Q: What does SevenNet-l3i5 (machine-learned potential) give for Ba$_{2}$SnBi$_{2}$ [Ibam] (remark: doubtful: it relaxed to a cell whose proportions differ from the given one's by over 8%)?
A: The formation energy from the elements is -0.67 eV per atom.

Task: estimate the RPA@r2SCAN result for SrMg$_{2}$F$_{6}$ [C2/m].
Answer: formation energy from the elements -3.91 eV per atom

Q: What does GGA-PBEsol give for Al2BNP2 [Cm]?
A: The formation energy from the elements is -0.60 eV per atom.

Q: What does rev-vdW-DF2 give for Ge$_{2}$SnSSe$_{5}$ [Cm]?
A: The formation energy from the elements is -0.21 eV per atom.